DFT results

| crystal | symmetry | case | theory | remark | result |
|---|---|---|---|---|---|
| reaction W(CH3C(CH2)(CH3)N)((CH3)3CN)(N(CH3)2)2* → W((CH3)3CN)(N(CH3)2)2* + CH3C(CH2)(CH3)N* on W(110) | - | - | harmonic transition-state theory on rev-vdW-DF2 | this method missed its lab check on barriers; no saddle, as the path falls straight to the products | log10 of the rate constant of the forward reaction in s⁻¹ at 200 °C 9.7; log10 of the rate constant of the forward reaction in s⁻¹ at 300 °C 10.3; log10 of the rate constant of the forward reaction in s⁻¹ at 400 °C 10.7; base-10 logarithm of the per-site reverse rate constant in s⁻¹ at 300 °C and unit coverages -2.5 |
| the reaction Ru(cymene)(chd)(g) + 21 H2(g) → Ru(s) + 16 CH4(g) | - | chd: 1,3-cyclohexadiene, cymene: p-cymene | CCSD(T) with measured sublimation enthalpies | - | ΔH$_{rxn}$(298 K) -13.83 eV |
| wurtzite AlN | P6$_{3}$mc | point defect $\mathrm{Mn_{i}}$ | DD-RSH-CAM | a lower state may be missing; less sure for a partly filled d or f shell; this method missed its lab check | (+3/+2) defect level above the top of the valence band 0.55 eV; (+3/+2) defect level below the bottom of the conduction band 5.84 eV; (+2/+1) defect level above the top of the valence band 4.45 eV; (+2/+1) defect level below the bottom of the conduction band 1.94 eV; (+1/0) defect level above the top of the valence band 5.57 eV; (+1/0) defect level below the bottom of the conduction band 0.82 eV |
| second intermediate in the aqueous cleavage of the B-N bond of B(OH)2-NHBH2 (a cluster model of boron nitride) by HF with H3O⁺ | - | 3 further explicit waters, etchant at 1 mol/L, its parts already together, associative path; at this point: adduct | ωB97M-V/SMD//B3LYP-D4 | - | WBI of the B–N bond to the leaving group 0.82; IAO charge on the central B atom 0.95 e; leaving N atom charge (IAO) -0.82 e; Wiberg bond order (WBO) of the new boron–fluorine bond 0.74 |
| an adatom of Na on free-standing monolayer 2H-MoS2 | - | - | HSE06 | a carrier spreads over the cell; such sites, shapes and spins missed their lab check | N_↑ − N_↓ (q = 0) 1 μ_B; d(Na–S) to the nearest neighbour at q = 0 2.77 Å; vertical height of Na above the outermost atomic layer of the monolayer, charge state 0 2.05 Å; Na Bader charge, charge state 0 0.90 e |
| 5-atom Pd cluster on clean W$_{2}$N(001) in the tetragonal β-Mo$_{2}$N structure type | - | most stable structure located, not reacted with the substrate | RPBE | the same calculation in r2SCAN+rVV10 missed its lab check; the surface is metastable, as it has a lower form | average adatom–adatom binding energy per atom of the cluster, isolated-adatom reference (positive = attractive) -0.09 eV; energy released per atom on forming the adsorbed cluster from free gas-phase atoms (positive if exothermic) 3.61 eV |
| 2Ga+1Al-backed N dangling-bond trap near SiO$_{2}$ on polar-face Al$_{0.25}$Ga$_{0.75}$N | - | 1.1 Å deep in Al$_{0.25}$Ga$_{0.75}$N, interface 2, N-face (000-1) Al$_{0.25}$Ga$_{0.75}$N/SiO$_{2}$ | HISS | one site in one model; the same calculation in HSE06 failed its lab check on Si and SiC | thermodynamic charge transition level ε(0/-1) referenced to the Al$_{0.25}$Ga$_{0.75}$N valence band maximum 2.21 eV |
| TiSi | Pnma | one N atom captured by the Si monovacancy, N coordination: 5 Ti, incl. E$_{f}$(V_Si) vs. elemental Si, N source: N$_{2}$ gas | PBEsol on rescaled r²SCAN geometries | not checked against measurements | solution energy E$_{sol}$ excluding zero-point energy 0.71 eV; ΔE$_{sol}$ (with r2SCAN ZPE correction) 0.72 eV |